Calculations on V₂Ru₃Ge₂(112̄0) surface (space group R3m, #160) (10.4 Å thick layer) with r²SCAN yield a surface energy γ of 2.27 J/m^2.

Calculations on Ga substituting for Mg (6-fold site) in Mg2SiO4 (space group Cmc21) (1 in 12) with TM yield a total magnetic moment per cell of 0.962 Bohr magnetons and a maximum local spin moment of 0.396 Bohr magnetons.